An O-on-As substitution in luzonite-type Ga3AlAs4 (atomically ordered alloy) was studied in r²SCAN, where its shortest O–Al separation, defect charge -1 equals 1.76 Å and its off-center displacement of O (charge state -1) equals 0.83 Å.